DFT results

crystal, space group, functional, remark, highest phonon wavenumber at q = 0 (without LO–TO splitting) [cm^-1]
trigonal Ti₂Ru, P-3m1, DFT-HSE06, without LO-TO splitting, 321
Au3AlGa2O6, C2/m, DFT-PBEsol, without LO-TO splitting, 673
LuHAt2, P63/mmc, PET-MAD-S 1.6+D3(BJ) (machine-learned potential), without LO-TO splitting, 892
trigonal BaMgAu₂Al₂, P-3m1, DFT-PBEsol, without LO-TO splitting, 296